## α-cristobalite SiO2(101) surface with 4.9 single silanol groups per nm², band of the symmetric Si-C stretch of CH3 bonded to Si (mixed with the symmetric Si-O stretch of O bonded to two Si; one mode per cell) at the reacting site before the step O-SiMe3* + ZnEt2 → O-ZnEt* + SiMe3Et (earlier: SiMe3(NMe2) binds at O-H and loses NMe2 as HNMe2), simulation cell of 1.6 nm²
rev-vdW-DF2 results
mean bond distance of the stretching bonds: 1.871 Å

## adsorbate-free Mo(110), band of the antisymmetric C-H stretch of CH3 bonded to Al and Mo (one mode per cell) at the reacting site after the step AlMe3 → AlMe2* + Me*, simulation cell of 1.1 nm²
DFT-PBEsol results
remark: the product may have lower forms
mean bond distance of the stretching bonds: 1.105 Å